SnSc₅Te₅ (C2/m), (100) surface, 18.4 Å film; hybrid DFT (HSE06); WF: 3.72 eV